[DFT (PBEsol)] HfSiC₂ in R3m: lowest optical phonon frequency at Γ (imaginary shown as negative) = 123.9 cm^-1
[DFT (PBEsol)] TiNb3C4 in Pm-3m: cell volume per atom = 10.7 Å3/atom